compound & space group & case & method & result \\
\hline
Na3Li3Cu5F21 & P321 & - & r2SCAN+U & bulk modulus 59 GPa \\
1T'''-MoS₂ & P31m & - & r2SCAN+D4 & computed least direct gap 0.86 eV \\
Ni4PdPt & Amm2 & - & r2SCAN meta-GGA & largest atomic moment 0.95 μB; magnetisation 0.64 T; size of the spin polarisation at Fermi level 77 %; lead of parallel spins over the best other order 40 meV per magnetic atom \\
VCoRuSi & F-43m & double counting: fixed, bands: pbesol, kelvin: 600 & PBEsol+DMFT at 600 K with a fixed double counting & magnetic ions' share of the states at the poorer edge of the gap by DMFT, taken as 0 if there is no gap or a wide band sets it 0.00 % \\
Zn₂SnO₃(CO₃) & P2₁/m & - & r2SCAN+rVV10 & density 4.85 g/cm³; energy above competing phases 159 meV/atom; cohesive energy 4.74 eV/atom \\
BiNbReO6 & P21/c & - & HSE06 hybrid DFT & largest atomic moment 0.97 μB; magnetisation 0.00 T \\
Ta4Nb2Fe7H3 & R32 & - & r2SCAN meta-GGA & computed band gap 0.0 eV \\
SmScRu2Si2 & Pmn21 & (011) surface & r2SCAN meta-GGA & surface energy 1.3 J/m² \\
BaCa₂O₃ & P3 & - & r2SCAN meta-GGA & energy of formation -3.0 eV per atom \\
Ca₂PtGeP₄ & P2/c & - & r2SCAN meta-GGA & volume 21 Å³ per atom \\
Be₃Zr₂O₇ & P-42₁m & - & r2SCAN meta-GGA & volume 9 Å³ per atom \\
Cr₃Mn₃C & Fd-3m & - & r2SCAN meta-GGA & largest atomic moment 3.16 μB; magnetisation 0.15 T; size of the spin polarisation at Fermi level 6 % \\
Sc2S3 & Fddd & (001) surface & r2SCAN meta-GGA & surface energy 0.6 J/m² \\
TiNi₅Ge & I4mm & - & r2SCAN meta-GGA & density 8.62 g/cm³; energy above competing phases 36 meV/atom; cohesive energy 4.90 eV/atom; states at Fermi level 0.42 per eV per atom \\
Sr₂As & R-3m & - & r2SCAN+rVV10 & bulk modulus 17 GPa \\
SrMgFe₂ & I4/mmm & - & r2SCAN meta-GGA & volume 22 Å³ per atom \\